Simulation summary

Crystal & Symmetry & System & Theory & Remark & Highest phonon wavenumber at q = 0 (without LO–TO splitting) [cm⁻¹] & measured \\
\hline
magnesium germanium nitride (MgGeN$_2$) & No. 122 & 9 GPa & DFT (PBEsol) & without LO-TO splitting & 781 & - \\
Ag2Sb & Fm-3m & - & AM05 & without LO-TO splitting & 149 & - \\
BaSrCdB$_2$O$_6$ & No. 8 & - & r2SCAN+D3(BJ) & without LO-TO splitting & 1256 & - \\
Sr$_2$ZnO$_2$Cl$_2$ & No. 12 & - & AM05 & without LO-TO splitting & 704 & - \\
Zr$_2$Al & No. 189 & - & PET-MAD-S 1.6 (machine-learned potential) & without LO-TO splitting & 313 & - \\
B20 PtAl & No. 198 & under uniaxial strain of +3.6% in the [111] direction & r2SCAN meta-GGA & without LO-TO splitting & 338 & - \\
WPd$_2$ & No. 71 & - & HSEsol & without LO-TO splitting & 235 & - \\
Cs$_2$MgGeTe$_4$ & No. 121 & - & DFT (PBEsol) & without LO-TO splitting & 259 & - \\
WPtCu & P4/nmm & +2% biaxial strain in the (110) plane & r2SCAN meta-GGA & without LO-TO splitting & 218 & - \\
lead zirconate titanate 50/50 (Pb$_2$ZrTiO$_6$) & No. 8 & -4.5% (010) biaxial strain & MACE-MPA-0 (machine-learned potential) & without LO-TO splitting & 804 & - \\
Nb$_3$W$_3$AlSn & No. 146 & - & HSE06 hybrid DFT & without LO-TO splitting & 307 & - \\
AgCuGa$_2$Se$_4$ & No. 121 & - & PET-OMAD-S (machine-learned potential) & without LO-TO splitting & 250 & - \\
Sc6O & P-31m & -4.5% uniaxial strain along [0001], other dimensions held & r2SCAN meta-GGA & without LO-TO splitting & 388 & - \\
AgGaGeSe4 & I-4 & - & DFT (PBEsol) & without LO-TO splitting & 273 & - \\
AcSCl & No. 216 & - & PET-OMat-S (machine-learned potential) & without LO-TO splitting & 210 & - \\
trigonal elemental selenium & - & -0.75% (10$\bar{1}$0) biaxial strain & r2SCAN+D3(BJ) & without LO-TO splitting & 236 & unstrained Se (trigonal selenium, P3121): highest zone-centre phonon 237 cm⁻¹ (single crystal, A1, Raman) \\
Cd5SSe3Te & R3m & - & r2SCAN meta-GGA & without LO-TO splitting & 275 & - \\
In$_4$NPAs$_2$ & No. 160 & under uniaxial strain of +1% in the [1$\bar{1}$00] direction & SevenNet-0 (machine-learned potential) & without LO-TO splitting & 460 & - \\
A15 V3Ge & Pm-3n & - & HSE12s & without LO-TO splitting & 348 & - \\
CsTiO$_6$I & No. 149 & -2% (0001) biaxial strain & DFT (PBEsol) & without LO-TO splitting & 683 & - \\
TlScF$_6$ & No. 148 & 5 GPa & r2SCAN meta-GGA & without LO-TO splitting & 585 & - \\
HfZr4Cu & P4/mmm & - & PET-OMAD-S (machine-learned potential) & without LO-TO splitting & 172 & - \\
B20 ruthenium monosilicide & - & under uniaxial strain of -0.5% in the [110] direction & PET-MAD-S 1.6 (machine-learned potential) & without LO-TO splitting & 406 & - \\
Fr$_2$MoCuI$_6$ & No. 225 & 0.5 GPa & HSE06 hybrid DFT & not the ground state; without LO-TO splitting & 174 & - \\